DFT results

Formula	System	Functional	Remark	Result
Hf_Si defect in the terminating Si plane of the C54 TiSi<sub>2</sub>(111) surface	lattice parameters a < b < c, Hf moves off the lattice site on relaxation	rev-vdW-DF2	this method missed its lab check on pure metals; the clean surface is partly reconstructed	substitution energy (Hf taken from solid Hf, Si returned to solid Si) 1.12 eV; segregation energy (from the like site 4.4 Å deep, negative if this site is favored) -0.07 eV
Ti substituting for one Cu atom at a depth of 2.5 Å in Cu(110)	-	BEEF-vdW on rescaled rev-vdW-DF2 geometries	the same calculation in rev-vdW-DF2 missed its lab check on pure metals	substitution energy (Ti taken from solid Ti, Cu returned to solid Cu) 0.06 eV; segregation energy (from the like site 3.7 Å deep, negative if this site is favored) -0.24 eV
Si in place of one N atom in the top plane of the N-terminated ε-TaN(10-11) surface	optimized geometry has Si off its nominal site	BEEF-vdW on rescaled rev-vdW-DF2 geometries	the same calculation in rev-vdW-DF2 missed its lab check on pure metals; metastable, as the impurity lies lower away from the site	substitution energy (Si taken from solid Si, N returned to gaseous NH3 minus 3/2 H2) 1.71 eV; segregation energy (from the like site 4.8 Å deep, negative if this site is favored) -3.60 eV
S substituting for one Ta atom at a depth of 0.8 Å in Si-terminated TaSi<sub>2</sub>(10-12)	optimized geometry has S off its nominal site	RPBE on rescaled rev-vdW-DF2 geometries	the same calculation in rev-vdW-DF2 missed its lab check on pure metals; metastable, as the impurity lies lower away from the site	substitution energy (S taken from gaseous H2S minus H2, Ta returned to solid Ta) 1.52 eV; segregation energy (from the like site 4.2 Å deep, negative if this site is favored) -2.92 eV